DFT results

Ba2BiVO6 (Cmc21, orthorhombic), element: O, temperature: 1200, vacancies: 2 by PET-MAD corrected by r2SCAN, by classical dynamics -> log O-ion conductivity (or upper bound) at 1200 K with 2% O vacancies -0.81 log₁₀ of S/cm, activation energy for O diffusion with 2% O vacancies from MD with a DFT-corrected potential 0.47 eV
Ba2BiNbO6 (R-3, rhombohedral), element: O, temperature: 1200, vacancies: 2 by PET-MAD corrected by r2SCAN, by classical dynamics (remark: an upper limit) -> log O-ion conductivity (or upper bound) at 1200 K with 2% O vacancies -2.96 log₁₀ of S/cm